WMoCuAl5 (space group #123), hafnium-for-tungsten substitution (Hf_W), 1 in 4 by DFT (PBEsol) → density of states within about 0.4 eV of the Fermi level 0.275 states/eV per atom
zirconium carbosulfide MAX phase, boron-for-carbon substitution (B_C), 1 in 8 by DFT (PBEsol) (remark: doubtful: the average over energy may be far from the value at the Fermi level itself, and can even change the other way) → density of states within about 0.4 eV of the Fermi level 0.203 states/eV per atom
In2AlNAs2 (space group #44) by DFT (r2SCAN) → density of states within about 0.4 eV of the Fermi level 0.060 states/eV per atom
KRbHg7 (space group #156) by DFT (PBEsol) → density of states within about 0.4 eV of the Fermi level 0.356 states/eV per atom, energy of mixing from Rb2Hg7 and K2Hg7 in the P-3m1 structure 1.330 meV/atom, highest zone-centre vibration of the computed cell 158.2 cm⁻¹